Calculated properties

r2SCAN shifted to the HSE06 gap predicts that LaAg2O4 in C2/c has a refractive index for 589 nm light polarised at an angle of 20° to the a-axis of 2.08, a refractive index at 589 nm at 23° to the c axis of 2.36 and a refractive index for 589 nm light polarised parallel to the b-axis of 2.80.
r2SCAN shifted to the HSE06 gap predicts that CsAcMo2O8 in P-3m1 has an ordinary-ray index of refraction at a wavelength of 589 nm of 1.75 and a c-axis refractive index at 589 nm of 1.79.
r2SCAN+U shifted to the HSE06 gap predicts that Dy2Co(SO4)2(TeO3)2 in P-1 has a refractive index at 589 nm at 30° to the c axis of 1.79, a refractive index at 589 nm for light polarized at 54° to b of 1.86 and a refractive index for 589 nm light polarised at an angle of 22° to the a-axis of 1.88.
r2SCAN shifted to the HSE06 gap+SOC gives Ca4BiSbO in I4mm an ordinary-ray index of refraction at a wavelength of 589 nm of 3.38 and a c-axis refractive index at 589 nm of 3.35.